Crystal & Case & Method & Remark & O 1s core-level binding energy (CLBE, from the surface's pre-adsorption vacuum level, aligned to one measured peak) [eV] & O 1s BE shift from the substrate signal [eV] \\
\hline
amorphous HfO2 with a surface OH density of 6.7 nm⁻² & surface O atom (bonded to 2 Hf, and to Al of the adsorbate; 1.6 Å below the adsorbate-free surface's top heavy atom) beside intact adsorbed AlCl3, coverage 0.84 per nm² & HSE06 ΔSCF on r2SCAN+rVV10 geometries & its lab check passed, but had no case like this; one small patch, and a learned potential made the glass; a bond of the surface opens & 535.28 & 0.93 \\
α-cristobalite SiO2(101) with 4.9 single silanols per nm² & surface O atom (bonded to H and Si, and to Al of the adsorbate; donating an H bond to Cl; 0.2 Å above the adsorbate-free surface's top heavy atom; one of 2 alike) beside reacted Al2Cl6 (split into 2 × AlCl3 (on O)), coverage 0.61 per nm² & PBEsol ΔSCF on r2SCAN+rVV10 geometries & its lab check passed, but had no case like this; other products may be lower & 539.45 & 1.51 \\